DFT results

r2SCAN run on Sr2NbN3 in C2/c, #15 finished: density = 4.85 g/cm³, energy above competing phases = -203 meV/atom, cohesive energy = 5.35 eV/atom
r2SCAN run on CaY3Au2 in Pmc21, #26 finished: bulk modulus = 61 GPa
r2SCAN run on VCr2B4 (110) in Immm, #71 finished: surface energy = 2.81 J/m2
r2SCAN run on Y2Co5B4 in Fmmm, #69 finished: density = 6.96 g/cm³, energy above competing phases = 24 meV/atom, cohesive energy = 5.60 eV/atom, states at Fermi level = 0.29 per eV per atom
RPBE run on Zr2TiN2 in Immm, #71, slab: large finished: adsorption energy of H by RPBE = -0.74 eV
r2SCAN+rVV10 run on Ti4VSi3 in I4/mcm finished: formation energy = -0.80 eV/atom
r2SCAN run on ScNi3Pt4 in I4/mmm, #139 finished: magnetic moment = 0.40 μB/atom
PET-MAD run on LaGaTe2 in P21/m, (011) surface finished: adsorption energy of whole H2 by a learned potential, which relaxed the structures = -0.14 eV